Calculated properties

Within r2SCAN meta-GGA, the InAu8Pd3 (0001) surface (#156) (slab: large) is found to have an O adsorption energy (r2SCAN) of 1.71 eV, a r²SCAN adsorption energy of OOH of 4.06 eV and a r²SCAN adsorption energy difference ΔE_O − ΔE_OOH of -2.34 eV.
Within r2SCAN meta-GGA, the Cd6Ag8Pd3Ba2 (10-11) surface (#166) is found to have an O adsorption energy (r2SCAN) of -0.06 eV, a r²SCAN adsorption energy of CO of -1.45 eV and a r²SCAN adsorption energy difference ΔE_O − ΔE_CO of 1.39 eV.
Within r2SCAN meta-GGA, the Pt2RhNi3 (001) surface (#10) is found to have an O adsorption energy (r2SCAN) of 0.97 eV.
Within r2SCAN meta-GGA, the (111) surface of Mn6SiB2 (Immm) is found to have an O adsorption energy (r2SCAN) of -1.48 eV, a N adsorption energy (r2SCAN) of -0.92 eV and an E_ads(N) − E_ads(O) (r2SCAN) of 0.57 eV.
Within r2SCAN meta-GGA, the Ta16CsC8P4Se8 (0001) surface (#156) is found to have an O adsorption energy (r2SCAN) of 2.24 eV.
the PdCo (0001) surface (#166) (slab: large) was studied in r2SCAN meta-GGA, where its O adsorption energy (r2SCAN) equals 1.79 eV.
Within r2SCAN meta-GGA, the Bi2Pd (100) surface (#205) (slab: large) is found to have an O adsorption energy (r2SCAN) of 1.31 eV, a r²SCAN adsorption energy of CO of -0.32 eV and a r²SCAN adsorption energy difference ΔE_O − ΔE_CO of 1.62 eV.
Within r2SCAN meta-GGA, Pd6B (Fddd) (remark: −0.31 eV on another face) is found to have an O adsorption energy (r2SCAN) of 1.27 eV.
Within r2SCAN meta-GGA, the Cr3Te4 (100) surface (#217) is found to have an O adsorption energy (r2SCAN) of 1.07 eV.
Within r2SCAN meta-GGA, the Pd3Se (112) surface (#63) (slab: large) is found to have an O adsorption energy (r2SCAN) of 1.90 eV, a r²SCAN adsorption energy of OOH of 3.87 eV and a r²SCAN adsorption energy difference ΔE_O − ΔE_OOH of -1.97 eV.
the Pt4Co5 (010) surface (#63) (slab: large) was studied in r2SCAN meta-GGA, where its O adsorption energy (r2SCAN) equals -0.29 eV.
the Pd4Rh2Co3 (001) surface (#12) (slab: large) was studied in r2SCAN meta-GGA, where its O adsorption energy (r2SCAN) equals 1.56 eV.
the ZnCo2 (001) surface (#139) was studied in r2SCAN meta-GGA, where its O adsorption energy (r2SCAN) equals -0.64 eV.
The (010) surface of Pd5Au4Al (Cmmm) (slab: large) was studied in r2SCAN meta-GGA, where its O adsorption energy (r2SCAN) equals 2.73 eV, its r²SCAN adsorption energy of OOH equals 4.35 eV and its r²SCAN adsorption energy difference ΔE_O − ΔE_OOH equals -1.62 eV.
the BiIn8 (301) surface (#139) was studied in r2SCAN meta-GGA, where its O adsorption energy (r2SCAN) equals 0.05 eV.
Within r2SCAN meta-GGA, the MnGe (10-10) surface (#194) (slab: large) is found to have an O adsorption energy (r2SCAN) of 0.11 eV.
the Ga7Pd3 (111) surface (#229) (slab: large) was studied in r2SCAN meta-GGA, where its O adsorption energy (r2SCAN) equals -0.13 eV, its r²SCAN adsorption energy of OOH equals 2.84 eV and its r²SCAN adsorption energy difference ΔE_O − ΔE_OOH equals -2.98 eV.
Within r2SCAN meta-GGA, the Pt4Co4Fe (001) surface (#12) (slab: large) is found to have an O adsorption energy (r2SCAN) of 1.30 eV.
The (0001) surface of Pd7Sc2Nb12Mo8Se8S32 (R3m) (slab: large) was studied in r2SCAN meta-GGA, where its O adsorption energy (r2SCAN) equals 2.74 eV, its r²SCAN adsorption energy of OOH equals 4.00 eV and its r²SCAN adsorption energy difference ΔE_O − ΔE_OOH equals -1.26 eV.
Within r2SCAN meta-GGA, the IrAgO3 (001) surface (#2) (slab: large) is found to have an O adsorption energy (r2SCAN) of 3.71 eV, a r²SCAN adsorption energy of OOH of 4.25 eV and a r²SCAN adsorption energy difference ΔE_O − ΔE_OOH of -0.54 eV.
the Cu4BiLi2O8 (101) surface (#139) (slab: large) was studied in r2SCAN meta-GGA, where its O adsorption energy (r2SCAN) equals 2.68 eV, its r²SCAN adsorption energy of OOH equals 3.70 eV and its r²SCAN adsorption energy difference ΔE_O − ΔE_OOH equals -1.03 eV.
Within r2SCAN meta-GGA, the Au7Pd3 (001) surface (#12) (slab: large) is found to have an O adsorption energy (r2SCAN) of 2.36 eV, a r²SCAN adsorption energy of OOH of 4.24 eV and a r²SCAN adsorption energy difference ΔE_O − ΔE_OOH of -1.88 eV.
Within r2SCAN meta-GGA, the PtNi2Se4 (0001) surface (#166) (slab: large) is found to have an O adsorption energy (r2SCAN) of 2.48 eV, a r²SCAN adsorption energy of OOH of 4.47 eV and a r²SCAN adsorption energy difference ΔE_O − ΔE_OOH of -1.98 eV.
Within r2SCAN meta-GGA, GaIn5Rh3Te (#42) is found to have an O adsorption energy (r2SCAN) of 0.36 eV, a r²SCAN adsorption energy of CO of -1.72 eV and a r²SCAN adsorption energy difference ΔE_O − ΔE_CO of 2.07 eV.
The (001) surface of Pd3Pt5Au4 (P4/mmm) was studied in r2SCAN meta-GGA, where its O adsorption energy (r2SCAN) equals 2.13 eV, its r²SCAN adsorption energy of OOH equals 4.02 eV and its r²SCAN adsorption energy difference ΔE_O − ΔE_OOH equals -1.89 eV.
the PtFe3B2 (001) surface (#2) was studied in r2SCAN meta-GGA, where its O adsorption energy (r2SCAN) equals -0.46 eV.
the Cu5LiNa4O6F2 (001) surface (#11) was studied in r2SCAN meta-GGA, where its O adsorption energy (r2SCAN) equals 3.70 eV and its r²SCAN adsorption energy difference ΔE_O − ΔE_OOH equals -0.44 eV.
Within r2SCAN meta-GGA, the (0001) surface of Hf4Cd3PbN2 (P-3m1) (slab: large) is found to have an O adsorption energy (r2SCAN) of 0.59 eV.
Within r2SCAN meta-GGA, the Mo9Se11 (10-10) surface (#176) is found to have an O adsorption energy (r2SCAN) of 0.35 eV, a C adsorption energy (r2SCAN) of 3.04 eV and an E_ads(C) − E_ads(O) (r2SCAN) of 2.69 eV.
the InHg5Ca2 (001) surface (#59) was studied in r2SCAN meta-GGA, where its O adsorption energy (r2SCAN) equals -0.34 eV, its r²SCAN adsorption energy of CO equals -0.50 eV and its r²SCAN adsorption energy difference ΔE_O − ΔE_CO equals 0.17 eV.
Within r2SCAN meta-GGA, the (3-2-12) surface of Mn4Co3 (R-3) is found to have an O adsorption energy (r2SCAN) of -1.21 eV, a C adsorption energy (r2SCAN) of 1.59 eV and an E_ads(C) − E_ads(O) (r2SCAN) of 2.80 eV.
the SnPdCoMn (110) surface (#216) (slab: large) was studied in r2SCAN meta-GGA, where its O adsorption energy (r2SCAN) equals 0.02 eV.